DFT results

formula	symmetry	functional	result
In$_2$Mg$_5$Si$_2$	Cmce	r²SCAN	real part of the dielectric function at 633 nm -11; ε$_2$ at 633 nm 26
CaSr$_2$Zn$_9$	R-3m	r²SCAN	absorptive part of the interband relative permittivity at 0.5 eV 140; absorptive part of the interband relative permittivity at 0.75 eV 82; absorptive part of the interband relative permittivity at 1 eV 45; absorptive part of the interband relative permittivity at 1.25 eV 35; absorptive part of the interband relative permittivity at 1.5 eV 23; absorptive part of the interband relative permittivity at 2 eV 10
CrO$_6$Ta$_2$	P4$_2$/mnm	r2SCAN+U	chromium 3d density of states at the Fermi energy per eV per chromium atom 0.56; tantalum 5d density of states at the Fermi energy per eV per tantalum atom 0.52; oxygen 2p density of states at the Fermi energy per eV per oxygen atom 0.037
KBi4F13	I-4	r2SCAN shifted to the HSE06 gap	long-wavelength refractive index 1.75; clamped-ion dielectric permittivity ε(∞) 3.06; refractive index at 589 nm 1.77; birefringence in the long-wavelength limit 0.002; birefringence Δn at 589 nm 0.003; reciprocal dispersive power 45
S$_6$Ti$_3$V	P-31c	HSE06	calculated smallest direct gap 0.72 eV
Ca3Cd2Ga	P-3m1	r²SCAN	number of 4d electrons per cadmium atom in filled states 10; occupied Cd 4d band center relative to the Fermi level -9.07 eV; number of 4s electrons per gallium atom in filled states 1.7; occupied Ga 4s band center relative to the Fermi level -5.72 eV; number of 4p electrons per gallium atom in filled states 3.5; occupied Ga 4p band center relative to the Fermi level -1.26 eV
Rh$_3$SbSr$_2$	P6$_3$/mmc	r²SCAN	number of 4d electrons per rhodium atom in filled states 8.6; occupied Rh 4d band center relative to the Fermi level -1.95 eV; number of 5s electrons per antimony atom in filled states 1.6; occupied Sb 5s band center relative to the Fermi level -10.10 eV; number of 5p electrons per antimony atom in filled states 3.6; occupied Sb 5p band center relative to the Fermi level -3.83 eV
As$_3$GaLa$_2$Pd$_4$	P-4m2	r²SCAN	avg. Im ε$_{inter}$ for λ from 800 to 2500 nm 26